polar o-HfO₂ with 6.25% of the cations replaced by Ti, (001) film, biaxial strain ε = -2%, one quasi-random cation arrangement in a Hf₃₀Ti₂O₆₄ cell by r²SCAN (remark: not checked against measurements) => mean static k value at fixed strain 21.7, through-thickness static dielectric constant at fixed strain 22.6, one third of the trace of the optical dielectric tensor 4.86, static relative permittivity ε_r along the long axis a at constant strain 19.4, ε_b at fixed strain (static) 23.1, κ along the polar axis c (static, fixed strain) 22.6
wurtzite Al₀.₅₀₀Zn₀.₂₅₀Ti₀.₂₅₀N, 180° domain wall, (101̄0) wall plane, zigzag-type IDB*, one random solid-solution snapshot, N = 216 sites by r2SCAN+rVV10 => single-domain lattice parameter a 3.194 Å, unit-cell edge c of a single domain 5.042 Å
B82-Zr2Al (P63/mmc) by r2SCAN + Boltzmann transport with electron-phonon scattering (remark: this method missed its lab check) => electrical resistivity due to phonon scattering at 295 K, current along a 67.8 micro-ohm cm, ρ_ph along the c axis at 295 K 43.3 micro-ohm cm, electron-phonon resistivity ρ_e-ph at 295 K (inverse of the orientationally averaged conductivity) 57.1 micro-ohm cm, carrier mean free path of the electrons at 295 K, as the ρλ product over the electron-phonon resistivity 2.23 nm
methylated amorphous SiO2 (a model of SiOCH), with 2.8 Si-CH3 and 1.4 OH per nm², reaction OH* + triazole → C2H2N3* + H2O (triazole = 1,2,4-triazole), 1.45 nm² cell, gas at 10 Pa by transition-state theory on rev-vdW-DF2//r2SCAN+rVV10 (remark: this method missed its lab check on sticking probabilities; one patch of a glass that a learned potential made; the slab may have a lower form) => Arrhenius activation energy E_a with the adsorbed state as initial state, T = 250 °C 1.46 eV, common logarithm of the forward reaction rate coefficient (per second, from the adsorbed state) at 250 °C -2.0, base-10 logarithm of the reverse rate coefficient in s⁻¹ at 250 °C 8.7, lg of the reactive collision probability at the surface at 250 °C -11.0
diamond cubic Si (Fd-3m), Mg on Si's site, charge +1, Td symmetry, atom: the defect's Mg, with 4 Si as neighbours by r²SCAN => Einstein wavenumber ν̃_E in the stiffest direction with the remaining atoms held fixed 250 cm^-1, Einstein wavenumber along the intermediate principal axis (all other atoms fixed) 250 cm^-1, lowest vibrational wavenumber from the single-atom partial Hessian (all other atoms frozen) 237 cm^-1, ω_E (stiffest axis, all other atoms clamped, 64-site cell, 1 k-point) 253 cm^-1
beta-Si₃N₄, Ta at the Si position (Ta_Si), charge 0, spin 1/2, about Cs symmetry, nucleus: Ta with 5 N at 1.94 to 2.73 Å, part of the defect and with the most spin by r2SCAN on HSE06 geometries => site spin magnetisation (Voronoi-cell integration) 0.604 electrons
C2 on CsCl-type RuSi(110) terminated by both Ru and Si by RPBE//rev-vdW-DF2 (remark: the same calculation in rev-vdW-DF2 missed its lab check) => ΔE_f [CH₄(g)/H₂(g) reference] 4.92 eV
otherwise H-terminated 4H-SiC(0001) with bilayer steps, reaction Cl* + H* → HCl(g) (recombinative desorption) at an atom of a step's edge and the lower terrace's nearest (C-Cl and Si-H), surface supercell of 2.62 nm² by transition-state theory on RPBE//r2SCAN+rVV10 (remark: r2SCAN+rVV10 missed its lab check on barriers) => log10 of the rate constant in s⁻¹ at 1100 °C 6.3, log10 of the rate constant in s⁻¹ at 1350 °C 7.5, log10 of the rate constant in s⁻¹ at 1600 °C 8.4
the reaction Ta((CH3)3CN)(N(CH3)2)3* → Ta((CH3)3CN)(CH3NCH2)(N(CH3)2)2* + H* on N-terminated ε-TaN(10-11) by rev-vdW-DF2 (remark: this method puts whole depositions too far uphill) => reaction energy with each species adsorbed separately -0.95 eV
interstitially incorporated Mg in amorphous Ta₃₆Si₁₄N₅₀, initial guess: largest voids, structure relaxed, mean across sites by RPBE on r2SCAN geometries (remark: the same calculation in r2SCAN missed its lab check; a learned potential made the glass; some hops end in hardly any well; the glass settled further at some sites; single hops understate the barrier to diffusion) => energy barrier of the most facile single hop 2.10 eV, saddle-point solution energy of the lowest-barrier hop vs. bulk Mg 1.56 eV
Ru (0001), bare, tetrakis(ethylmethylamido)hafnium adsorbed on a full inhibitor layer of bis(dimethylamino)dimethylsilane (bound by SiMe2(NMe2)2 → SiC6H17N2* + ½ H2; 1.9 per nm²), less one molecule per cell,, 1.57 nm² periodic slab, gas held at 10 Pa by transition-state theory on r2SCAN+rVV10 (remark: not checked against measurements; with estimated vibrations) => log10 of the equilibrium fractional coverage by the intact molecule at 250 °C, ignoring reactions -3.7
Sc(CH3NC(CH3)NCH2)(Me-amd)2 adsorbed on Sc/Si-terminated ScSi(010) (axes c < a < b), Me-amd: N,N'-dimethylacetamidinate by rev-vdW-DF2 (remark: the program warned about an electronic state) => net charge of the adsorbed species by Bader analysis -1.06 e, ΔΦ upon adsorption (1 adsorbate per 1.6 nm²) -0.65 eV, maximum harmonic vibrational wavenumber of the adsorbate 3067 cm^-1